Calculated properties

| Crystal | System | Theory | Remark | Arrhenius activation energy of molecular desorption (250 °C) [eV] | Log10 of the rate constant of molecular desorption in s⁻¹ (150 °C) | Log10 of the rate constant of molecular desorption in s⁻¹ (250 °C) | Log10 of the rate constant of molecular desorption in s⁻¹ (350 °C) |
|---|---|---|---|---|---|---|---|
| amorphous HfO2 with 6.7 OH per nm² | tris(cyclopentadienyl)lanthanum adsorbed on a full inhibitor layer of aniline (bound by aniline + OH* → C6H6N* + H2O; 4.2 per nm²), less one molecule per cell,, 1.19 nm² cell | transition-state theory on ωB97M-V//r2SCAN+rVV10 | not checked against measurements; one patch of a glass that a learned potential made; with estimated vibrations | 1.33 | 3.9 | 6.9 | 9.0 |